At the HSE06 level, an Y substitutional on Al in Al₂SbAs (P-4m2, #115) (ordered phase of the alloy) shows an only stable charge of 0.00 e.
According to r2SCAN+rVV10 with HSE06 band edges, a Ge substitutional on Pb in galena (PbS) (remark: this method missed its lab check) has an only stable charge of 0.00 e.
At the DD-RSH-CAM level, an As substitutional on Bi in BiSbTe₃ (P2/m, #10) (ordered phase of the alloy) (remark: this method missed its lab check) shows an only stable charge of 0.00 e.
At the DD-RSH-CAM level, interstitial Pt in 2H-MoSe2 (P63/mmc) (remark: a lower state may be missing; a further charge may be stable; this method missed its lab check) shows an only stable charge of 0.00 e.
At the HSE06 level, a Se substitutional on S in 1T-HfS₂ (P-3m1, #164) shows an only stable charge of 0.00 e.
At the r2SCAN with HSE06 band edges level, a Sc substitutional on Ga in Ga₇AlAs₈ (F-43m, #216) (ordered alloy, 24g Wyckoff site, 4-fold As coordination, average bond length 2.46 Å) shows an only stable charge of 0.00 e.
According to HSE06, a Ca substitutional on Mg in MgZnO₂ (Pmc2₁, #26) (ordered phase of the alloy) has an only stable charge of 0.00 e.
At the r2SCAN+rVV10 with HSE06 band edges level, Sc on Bi's site in rhombohedral Bi2Se3 (R-3m) (remark: this method missed its lab check) shows an only stable charge of 0.00 e.
At the DD-RSH-CAM level, a Cd substitutional on Pb in rock-salt PbSe (Fm-3m, #225) (remark: this method missed its lab check) shows an only stable charge of 0.00 e.
According to DD-RSH-CAM, an Y substitutional on In in bixbyite In₂O₃ (Ia-3, #206) (24d Wyckoff site with 6 oxygen neighbors, average site–O distance 2.19 Å) (remark: a further charge may be stable) has an only stable charge of 0.00 e.